First-principles data

At the r2SCAN+rVV10 level, glassy SiO2-ZnO (40 mol% ZnO, balance SiO2) (remark: a learned potential made the glass) shows an ε∞ of 2.59 and a static dielectric constant of 6.43.
At the r2SCAN+rVV10 level, amorphous Si28Te72 (remark: a learned potential made the glass) shows an ε∞ of 8.91 and a static dielectric constant of 12.4.
According to r2SCAN+rVV10, glassy Al2O3-SiO2 (48.5 mol% SiO2, balance Al2O3) (remark: a learned potential made the glass) has an ε∞ of 2.61 and a static dielectric constant of 6.84.
At the r2SCAN+rVV10 level, glassy Al2O3/TiO2-doped HfO2 (8.7 mol% Al2O3 and 8.7 mol% TiO2) (remark: a learned potential made the glass) shows an ε∞ of 4.23 and a static dielectric constant of 19.2.
According to r2SCAN+rVV10, amorphous In39Sn39Ge22 oxide (remark: a learned potential made the glass) has an ε∞ of 4.09 and a static dielectric constant of 13.8.
At the r2SCAN+rVV10 level, amorphous Si76Zr15Al9 oxide (remark: a learned potential made the glass; the cells have voids) shows an ε∞ of 2.46 and a static dielectric constant of 5.24.
According to r2SCAN+rVV10, glassy ZrO2-Ta2O5 (25 mol% Ta2O5, balance ZrO2) (remark: a learned potential made the glass) has an ε∞ of 4.66 and a static dielectric constant of 22.8.
At the r2SCAN+rVV10 level, glassy Se41Ge23Sb18Te18 (remark: a learned potential made the glass) shows an ε∞ of 11.9 and a static dielectric constant of 26.0.
According to r2SCAN+rVV10, amorphous Ge31Si13In12Se44 (remark: a learned potential made the glass) has an ε∞ of 12.1 and a static dielectric constant of 21.9.
According to r2SCAN+rVV10, glassy S85As15 (remark: a learned potential made the glass) has an ε∞ of 5.03 and a static dielectric constant of 5.93.
At the r2SCAN+rVV10 level, melt-quenched amorphous Si$_{20.8}$Zr$_8$Mg$_{7.6}$O$_{60.4}$N$_{3.2}$ (remark: a learned potential made the glass) shows an ε∞ of 2.97 and a static dielectric constant of 8.74.
At the r2SCAN+rVV10 level, glassy La2O3-Ga2O3-Nb2O5 (37 mol% Ga2O3 and 20 mol% Nb2O5, balance La2O3) (remark: a learned potential made the glass) shows an ε∞ of 3.99 and a static dielectric constant of 19.4.
At the r2SCAN+rVV10 level, glassy Te38Se35Ge27 (remark: a learned potential made the glass) shows an ε∞ of 10.4 and a static dielectric constant of 16.3.
At the r2SCAN+rVV10 level, glassy TiO2-BaO (41 mol% BaO, balance TiO2) (remark: a learned potential made the glass) shows an ε∞ of 3.96 and a static dielectric constant of 17.2.
At the r2SCAN+rVV10 level, glassy SiO2-Al2O3-ZrO2 (17.6 mol% Al2O3 and 14.1 mol% ZrO2, balance SiO2) (remark: a learned potential made the glass) shows an ε∞ of 2.44 and a static dielectric constant of 5.76.
At the r2SCAN+rVV10 level, glassy HfO2-SiO2-ZrO2-Al2O3 (25.4 mol% SiO2, 24.3 mol% ZrO2 and 5.8 mol% Al2O3, balance HfO2) (remark: a learned potential made the glass) shows an ε∞ of 3.70 and a static dielectric constant of 14.9.